Simulation summary

We ran PBEsol on CuInC₄N₄ (P4̄3m) and found that its ε(0) is 3.4.
When Sn₅PbO₈ (P1̄) is calculated with rVV10, the bulk modulus K is 37 GPa.
When Cd₂SSe (P3m1) is calculated with SCAN (remark: doubtful: it includes the strain energy of another functional's geometry), the formation energy from the elements is -0.74 eV/atom.
We ran SOGGA on ScIn₂N₃ (P3̄m1) and found that its calculated E_gap is 1.21 eV.